DFT results

| Crystal | System | Functional | Shortest bond from adsorbate O to surface W [Å] | Shortest bond from adsorbate C to surface W [Å] | Largest change in C-O bond length on adsorption [Å] | Largest change in C-C bond length on adsorption [Å] | Largest change in O-H bond length on adsorption [Å] |
|---|---|---|---|---|---|---|---|
| acetylacetone (enol) adsorbed on W(110), with half a layer of O in threefold hollows (2×1) | coverage 0.88 per nm², intact | r2SCAN+rVV10 | 2.09 | 2.35 | 0.206 | 0.132 | -0.062 |